First-principles data

Within r²SCAN, monoclinic Sr2PdAu (P21/m) is found to have a ΔEf of -0.74 eV per atom.
Within r²SCAN, monoclinic LiRhP4O12 (C2/c) is found to have a ΔEf of -2.13 eV per atom.